Computed values

Ru(0001), with a quarter layer of O in hcp hollows (2×2), H2 adsorbed, 1.01 nm² cell, gas at 10 Pa
functional: transition-state theory on optB88-vdW//r2SCAN+rVV10
remark: not checked against measurements
log10 of the equilibrium fractional coverage by the intact molecule, ignoring reactions (250 °C): -5.8

2H-MoS2 (P63/mmc), substitutional F on the S site, 2H structure, lattice parameters fixed at measured values, net charge -1
functional: r²SCAN
Bader charge of Mo (mean over 2 atoms 2.2 Å from the defect's centre): 1.32 e
Bader charge of S (mean over 2 atoms 2.8 Å from the defect's centre): -0.62 e
Bader charge of Mo (one atom 2.9 Å from the defect's centre): 1.17 e
Bader charge of S (one atom 3.1 Å from the defect's centre): -0.69 e
Bader charge of S (mean over 2 atoms 3.2 Å from the defect's centre): -0.66 e
Bader charge of S (mean over 4 atoms 3.5 Å from the defect's centre): -0.65 e